First-principles data

[RPBE on rescaled r²SCAN geometries] CoSi2 [Fm-3m], free-standing 0.71 nm thick (100) film, 5 atomic layers, both faces Si-terminated, with 7.1 N atoms/nm² adsorbed in an ordered layer on the top face, 300 K, current along [001] (remark: not checked against measurements): ballistic conductance per width = 5.45 G₀/nm, ballistic conductance per cross-sectional area = 0.588 ×10¹⁵ S/m², ratio to the bulk's ballistic conductance per area = 0.747, ratio to the bulk's conductivity (at the same constant relaxation time) = 0.511, ratio to the clean film's ballistic conductance (along the same crystal direction) = 0.791
[PBEsol + non-self-consistent spin-orbit coupling on rescaled r²SCAN geometries] IrSi (iridium monosilicide) [Pnma, #62], freestanding (001) thin film (t = 0.63 nm), 8 atomic planes, Si termination top and bottom, bulk-truncated d_12(Si–Ir) = 0.89 Å, 300 K, I ∥ [010] (remark: not checked against measurements; very sensitive to the Fermi level): ballistic conductance per width = 3.22 G₀/nm, ballistic conductance per cross-sectional area = 0.398 ×10¹⁵ S/m², ratio to the bulk's ballistic conductance per area = 0.586, ratio to the bulk's conductivity (at the same constant relaxation time) = 0.408
[PBEsol on rescaled r²SCAN geometries] Rh [Fm-3m], free-standing 1.1 nm thick (111) film, 5 atomic layers, with 8 H atoms/nm² adsorbed in an ordered layer on the top face, 300 K, current along [1-21] (remark: not checked against measurements; functionals differ widely on its moments): ballistic conductance per width = 24.1 G₀/nm, ballistic conductance per cross-sectional area = 1.71 ×10¹⁵ S/m², ratio to the bulk's ballistic conductance per area = 0.738, ratio to the bulk's conductivity (at the same constant relaxation time) = 0.571, ratio to the clean film's ballistic conductance (along the same crystal direction) = 0.921
[PBEsol on rescaled r²SCAN geometries] NiSi (nickel monosilicide) [Pnma, #62], freestanding (010) thin film (t = 0.5 nm), 3 monolayers, 300 K, transport along [001] (remark: not checked against measurements): ballistic conductance per width = 4.64 G₀/nm, ballistic conductance per cross-sectional area = 0.720 ×10¹⁵ S/m², ratio to the bulk's ballistic conductance per area = 1.41, ratio to the bulk's conductivity (at the same constant relaxation time) = 1.12
[PBEsol + non-self-consistent spin-orbit coupling on rescaled r²SCAN geometries] RuSi (ruthenium monosilicide) [Pm-3m, #221], freestanding (111) thin film (t = 1.77 nm), thickness 21 atomic layers, two Si-terminated surfaces, T = 300 K, I ∥ [10-1] (remark: not checked against measurements): ballistic conductance per width (Fermi level shifted by -0.2 eV) = 10.8 G₀/nm, ballistic conductance per width (Fermi level shifted by -0.1 eV) = 10.1 G₀/nm, ballistic conductance per width (Fermi level shifted by +0.1 eV) = 9.37 G₀/nm, ballistic conductance per width (Fermi level shifted by +0.2 eV) = 8.15 G₀/nm
[RPBE on rescaled r²SCAN geometries] NiAl (nickel monoaluminide) [Pm-3m, #221], freestanding (110) thin film (t = 1.21 nm), 6 monolayers, 300 K, transport along [001] (remark: not checked against measurements): ballistic conductance per width (Fermi level shifted by -0.2 eV) = 15.3 G₀/nm, ballistic conductance per width (Fermi level shifted by -0.1 eV) = 16.2 G₀/nm, ballistic conductance per width (Fermi level shifted by +0.1 eV) = 14.7 G₀/nm, ballistic conductance per width (Fermi level shifted by +0.2 eV) = 14.0 G₀/nm
[RPBE on rescaled r²SCAN geometries] NbAs (niobium arsenide) [I4_1md, #109], freestanding (001) thin film (t = 0.59 nm), thickness: 4 atomic layers, termination: asymmetric (Nb on top), top-side adsorbate: ordered F at 8.3 atoms/nm², temperature: 300 K, transport axis: in-plane <100> with the higher conductance (remark: not checked against measurements; functionals differ widely on its moments): ballistic conductance per width (Fermi level shifted by -0.2 eV) = 6.05 G₀/nm, ballistic conductance per width (Fermi level shifted by -0.1 eV) = 5.98 G₀/nm, ballistic conductance per width (Fermi level shifted by +0.1 eV) = 5.13 G₀/nm, ballistic conductance per width (Fermi level shifted by +0.2 eV) = 3.51 G₀/nm
[PBEsol on rescaled r²SCAN geometries] NbP [I41md], free-standing 0.66 nm thick (112) film, 6 atomic layers, unlike faces with the top one Nb-terminated, 300 K, current along [1-10] (remark: not checked against measurements; functionals differ widely on its moments): ballistic conductance per width = 4.65 G₀/nm, ballistic conductance per cross-sectional area = 0.554 ×10¹⁵ S/m², ratio to the bulk's ballistic conductance per area = 7.69, ratio to the bulk's conductivity (at the same constant relaxation time) = 3.15
[RPBE on rescaled r²SCAN geometries] Al3Sc (scandium trialuminide) [Pm-3m, #221], freestanding (111) thin film (t = 1.18 nm), 5 atomic layers thick, top surface covered by an ordered fluorine overlayer at 3.5 atoms nm⁻², T = 300 K, current ∥ [10-1] (remark: not checked against measurements): ballistic conductance per width (Fermi level shifted by -0.2 eV) = 5.51 G₀/nm, ballistic conductance per width (Fermi level shifted by -0.1 eV) = 4.34 G₀/nm, ballistic conductance per width (Fermi level shifted by +0.1 eV) = 4.22 G₀/nm, ballistic conductance per width (Fermi level shifted by +0.2 eV) = 4.58 G₀/nm
[RPBE on rescaled r²SCAN geometries] TiN [Fm-3m], free-standing 3.06 nm thick (111) film, 25 atomic layers, both faces Ti-terminated, 300 K, current along [1-21] (remark: not checked against measurements): ballistic conductance per width (Fermi level shifted by -0.2 eV) = 25.2 G₀/nm, ballistic conductance per width (Fermi level shifted by -0.1 eV) = 26.7 G₀/nm, ballistic conductance per width (Fermi level shifted by +0.1 eV) = 29.4 G₀/nm, ballistic conductance per width (Fermi level shifted by +0.2 eV) = 30.3 G₀/nm
[r2SCAN] CoSi (cobalt monosilicide) [P2_13, #198], freestanding (100) thin film (t = 1.75 nm), 32 atomic layers, both surfaces Co/Si-terminated and cut 1.32 Å above the next Co/Si plane, T = 300 K, transport along the lower-conductivity in-plane <100> direction (remark: not checked against measurements; magnetic here, unlike the bulk, perhaps spuriously; functionals differ widely on its moments): ballistic conductance per width (Fermi level shifted by -0.2 eV) = 4.39 G₀/nm, ballistic conductance per width (Fermi level shifted by -0.1 eV) = 3.22 G₀/nm, ballistic conductance per width (Fermi level shifted by +0.1 eV) = 3.35 G₀/nm, ballistic conductance per width (Fermi level shifted by +0.2 eV) = 3.33 G₀/nm
[RPBE on rescaled r²SCAN geometries] RuAl (ruthenium aluminide) [Pm-3m, #221], freestanding (110) thin film (t = 0.42 nm), 2 monolayers, 300 K, transport along [001] (remark: not checked against measurements): ballistic conductance per width = 4.95 G₀/nm, ballistic conductance per cross-sectional area = 0.898 ×10¹⁵ S/m², ratio to the bulk's ballistic conductance per area = 0.724, ratio to the bulk's conductivity (at the same constant relaxation time) = 0.499
[RPBE on rescaled r²SCAN geometries] Cu [Fm-3m], free-standing 1.24 nm thick (111) film, 6 atomic layers, with 9 F atoms/nm² adsorbed in an ordered layer on the top face, 300 K, current along [10-1] (remark: not checked against measurements): ballistic conductance per width = 13.7 G₀/nm, ballistic conductance per cross-sectional area = 0.837 ×10¹⁵ S/m², ratio to the bulk's ballistic conductance per area = 0.749, ratio to the bulk's conductivity (at the same constant relaxation time) = 0.577, ratio to the clean film's ballistic conductance (along the same crystal direction) = 0.733
[PBEsol + non-self-consistent spin-orbit coupling on rescaled r²SCAN geometries] MoSi2 (molybdenum disilicide) [I4/mmm, #139], freestanding (001) thin film (t = 0.78 nm), 6 atomic planes, Si termination top and bottom, bulk-truncated d_12(Si–Mo) = 1.29 Å, 300 K, I ∥ [110] (remark: not checked against measurements; very sensitive to the Fermi level): ballistic conductance per width = 3.76 G₀/nm, ballistic conductance per cross-sectional area = 0.374 ×10¹⁵ S/m², ratio to the bulk's ballistic conductance per area = 3.09, ratio to the bulk's conductivity (at the same constant relaxation time) = 2.34
[RPBE on rescaled PBEsol geometries] Co (cobalt) [Fm-3m, #225], freestanding (110) thin film (t = 0.49 nm), 4 monolayers, 300 K, transport along [1-10] (remark: not checked against measurements): ballistic conductance per width (Fermi level shifted by -0.2 eV) = 8.68 G₀/nm, ballistic conductance per width (Fermi level shifted by -0.1 eV) = 9.67 G₀/nm, ballistic conductance per width (Fermi level shifted by +0.1 eV) = 8.91 G₀/nm, ballistic conductance per width (Fermi level shifted by +0.2 eV) = 9.33 G₀/nm
[RPBE on rescaled r²SCAN geometries] Nb [Im-3m], free-standing 1.83 nm thick (100) film, 11 atomic layers, 300 K, current along [011] (remark: not checked against measurements): ballistic conductance per width = 26.4 G₀/nm, ballistic conductance per cross-sectional area = 1.11 ×10¹⁵ S/m², ratio to the bulk's ballistic conductance per area = 0.608, ratio to the bulk's conductivity (at the same constant relaxation time) = 0.509
[RPBE on rescaled r²SCAN geometries] TiSi2 (titanium disilicide) [Fddd, #70], freestanding (001) thin film (t = 0.64 nm), short axis a, long axis c, 3 layers of atoms, ordered F adsorption on the top surface only, areal density 5.1 at./nm², temperature 300 K, transport direction [100] (remark: not checked against measurements; functionals differ widely on its moments): ballistic conductance per width (Fermi level shifted by -0.2 eV) = 3.08 G₀/nm, ballistic conductance per width (Fermi level shifted by -0.1 eV) = 3.17 G₀/nm, ballistic conductance per width (Fermi level shifted by +0.1 eV) = 4.40 G₀/nm, ballistic conductance per width (Fermi level shifted by +0.2 eV) = 5.32 G₀/nm
[PBEsol + non-self-consistent spin-orbit coupling] Pt (platinum) [Fm-3m, #225], freestanding (111) thin film (t = 0.9 nm), 4 monolayers, 300 K, transport along [10-1] (remark: not checked against measurements): ballistic conductance per width = 19.8 G₀/nm, ballistic conductance per cross-sectional area = 1.70 ×10¹⁵ S/m², ratio to the bulk's ballistic conductance per area = 0.962, ratio to the bulk's conductivity (at the same constant relaxation time) = 0.837
[r2SCAN] VSi2 (vanadium disilicide) [P6_222, #180], freestanding (0001) thin film (t = 0.21 nm), 1 ML, T = 300 K, I ∥ [10-10] (remark: not checked against measurements; magnetic here, unlike the bulk, perhaps spuriously): ballistic conductance per width (Fermi level shifted by -0.2 eV) = 4.01 G₀/nm, ballistic conductance per width (Fermi level shifted by -0.1 eV) = 3.82 G₀/nm, ballistic conductance per width (Fermi level shifted by +0.1 eV) = 4.00 G₀/nm, ballistic conductance per width (Fermi level shifted by +0.2 eV) = 4.07 G₀/nm
[r2SCAN] MoP (molybdenum phosphide) [P-6m2, #187], freestanding (10-10) thin film (t = 0.84 nm), 6-atomic-layer slab with inequivalent surfaces, ordered F overlayer adsorbed on the P-terminated top at a coverage of 9.7 atoms nm⁻², current in the [0001] direction at 300 K (remark: not checked against measurements): ballistic conductance per width = 7.95 G₀/nm, ballistic conductance per cross-sectional area = 0.733 ×10¹⁵ S/m², ratio to the bulk's ballistic conductance per area = 0.998, ratio to the bulk's conductivity (at the same constant relaxation time) = 0.525, ratio to the clean film's ballistic conductance (along the same crystal direction) = 0.979
[PBEsol on rescaled r²SCAN geometries] Ag (silver) [Fm-3m, #225], freestanding (110) thin film (t = 1.16 nm), 8 monolayers, 300 K, transport along [001] (remark: not checked against measurements): ballistic conductance per width = 11.3 G₀/nm, ballistic conductance per cross-sectional area = 0.764 ×10¹⁵ S/m², ratio to the bulk's ballistic conductance per area = 0.878, ratio to the bulk's conductivity (at the same constant relaxation time) = 0.736
[RPBE on rescaled r²SCAN geometries] Mo (molybdenum) [Im-3m, #229], freestanding (100) thin film (t = 0.63 nm), 4 atomic layers thick, top surface covered by an ordered hydrogen overlayer at 10.1 atoms nm⁻², T = 300 K, current ∥ [011] (remark: not checked against measurements): ballistic conductance per width = 8.43 G₀/nm, ballistic conductance per cross-sectional area = 1.03 ×10¹⁵ S/m², ratio to the bulk's ballistic conductance per area = 0.881, ratio to the bulk's conductivity (at the same constant relaxation time) = 0.466
[r2SCAN] RhAl (rhodium aluminide) [Pm-3m, #221], freestanding (111) thin film (t = 0.77 nm), thickness 9 atomic layers, two Al-terminated surfaces, T = 300 K, I ∥ [1-21] (remark: not checked against measurements): ballistic conductance per width = 5.70 G₀/nm, ballistic conductance per cross-sectional area = 0.571 ×10¹⁵ S/m², ratio to the bulk's ballistic conductance per area = 1.34, ratio to the bulk's conductivity (at the same constant relaxation time) = 1.28
[PBEsol + non-self-consistent spin-orbit coupling on rescaled r²SCAN geometries] Ta (tantalum) [Im-3m, #229], freestanding (100) thin film (t = 0.5 nm), 3 monolayers, 300 K, transport along [001] (remark: not checked against measurements): ballistic conductance per width (Fermi level shifted by -0.2 eV) = 8.35 G₀/nm, ballistic conductance per width (Fermi level shifted by -0.1 eV) = 7.72 G₀/nm, ballistic conductance per width (Fermi level shifted by +0.1 eV) = 4.27 G₀/nm, ballistic conductance per width (Fermi level shifted by +0.2 eV) = 3.38 G₀/nm
[PBEsol on rescaled r²SCAN geometries] Ru (ruthenium) [P6_3/mmc, #194], freestanding (0001) thin film (t = 1.07 nm), 5 atomic layers thick, top surface covered by an ordered hydrogen overlayer at 7.9 atoms nm⁻², T = 300 K, current ∥ [1-100] (remark: not checked against measurements): ballistic conductance per width = 22.6 G₀/nm, ballistic conductance per cross-sectional area = 1.65 ×10¹⁵ S/m², ratio to the bulk's ballistic conductance per area = 1.16, ratio to the bulk's conductivity (at the same constant relaxation time) = 0.854, ratio to the clean film's ballistic conductance (along the same crystal direction) = 0.925
[RPBE on rescaled r²SCAN geometries] Ni2Si (dinickel silicide) [Pnma, #62], freestanding (001) thin film (t = 0.35 nm), 6 atomic planes, Ni termination top and bottom, bulk-truncated d_12(Ni–Si) = 0.64 Å, 300 K, I ∥ [010] (remark: not checked against measurements): ballistic conductance per width (Fermi level shifted by -0.2 eV) = 4.23 G₀/nm, ballistic conductance per width (Fermi level shifted by -0.1 eV) = 5.39 G₀/nm, ballistic conductance per width (Fermi level shifted by +0.1 eV) = 5.26 G₀/nm, ballistic conductance per width (Fermi level shifted by +0.2 eV) = 5.14 G₀/nm
[PBEsol on rescaled r²SCAN geometries] Al (aluminum) [Fm-3m, #225], freestanding (111) thin film (t = 1.15 nm), 5 atomic layers thick, top surface covered by an ordered chlorine overlayer at 7.3 atoms nm⁻², T = 300 K, current ∥ [10-1] (remark: not checked against measurements; the adsorbed atoms are so close that they probably repel and overlap): ballistic conductance per width (Fermi level shifted by -0.2 eV) = 13.9 G₀/nm, ballistic conductance per width (Fermi level shifted by -0.1 eV) = 13.1 G₀/nm, ballistic conductance per width (Fermi level shifted by +0.1 eV) = 14.9 G₀/nm, ballistic conductance per width (Fermi level shifted by +0.2 eV) = 14.5 G₀/nm
[PBEsol on rescaled r²SCAN geometries] WSi2 (tungsten disilicide) [I4/mmm, #139], freestanding (001) thin film (t = 0.78 nm), 6 atomic planes, Si termination top and bottom, bulk-truncated d_12(Si–W) = 1.29 Å, 300 K, I ∥ [110] (remark: not checked against measurements): ballistic conductance per width (Fermi level shifted by -0.2 eV) = 7.63 G₀/nm, ballistic conductance per width (Fermi level shifted by -0.1 eV) = 5.97 G₀/nm, ballistic conductance per width (Fermi level shifted by +0.1 eV) = 6.97 G₀/nm, ballistic conductance per width (Fermi level shifted by +0.2 eV) = 6.94 G₀/nm
[PBEsol on rescaled r²SCAN geometries] TiAl (titanium aluminide) [P4/mmm, #123], freestanding (001) thin film (t = 1.02 nm), indices of the four-atom cell, 5 atomic layers, both faces Al-terminated, 300 K, current along [1-10] (remark: not checked against measurements): ballistic conductance per width = 9.94 G₀/nm, ballistic conductance per cross-sectional area = 0.763 ×10¹⁵ S/m², ratio to the bulk's ballistic conductance per area = 0.860, ratio to the bulk's conductivity (at the same constant relaxation time) = 0.710
[RPBE on rescaled r²SCAN geometries] RhSi [P213], free-standing 0.54 nm thick (111) film, 8 atomic layers, unlike faces with the top one Rh-terminated and cut 0.81 Å above the next Si layer, 300 K, current along [10-1] (remark: not checked against measurements): ballistic conductance per width (Fermi level shifted by -0.2 eV) = 1.74 G₀/nm, ballistic conductance per width (Fermi level shifted by -0.1 eV) = 2.29 G₀/nm, ballistic conductance per width (Fermi level shifted by +0.1 eV) = 2.27 G₀/nm, ballistic conductance per width (Fermi level shifted by +0.2 eV) = 1.77 G₀/nm
[PBEsol + non-self-consistent spin-orbit coupling on rescaled r²SCAN geometries] Au [Fm-3m], free-standing 3.1 nm thick (111) film, 13 atomic layers, 300 K, current along [1-21] (remark: not checked against measurements): ballistic conductance per width = 33.7 G₀/nm, ballistic conductance per cross-sectional area = 0.852 ×10¹⁵ S/m², ratio to the bulk's ballistic conductance per area = 0.965, ratio to the bulk's conductivity (at the same constant relaxation time) = 0.944
[r2SCAN] Ir (iridium) [Fm-3m, #225], freestanding (111) thin film (t = 3.11 nm), 14 atomic layers thick, top surface covered by an ordered hydrogen overlayer at 7.8 atoms nm⁻², T = 300 K, current ∥ [10-1] (remark: not checked against measurements): ballistic conductance per width (Fermi level shifted by -0.2 eV) = 58.7 G₀/nm, ballistic conductance per width (Fermi level shifted by -0.1 eV) = 58.6 G₀/nm, ballistic conductance per width (Fermi level shifted by +0.1 eV) = 59.4 G₀/nm, ballistic conductance per width (Fermi level shifted by +0.2 eV) = 57.9 G₀/nm